Compound	Space group	Functional	Remark	Alloy formation enthalpy from the P2/m parent compounds TiV₃O₈ and TiTa₃O₈ [meV atom⁻¹]
TiTaV₂O₈	P2/m	PET-OMat-S (machine-learned potential)	doubtful: the cell and its end members may not have kept one structure	-93.92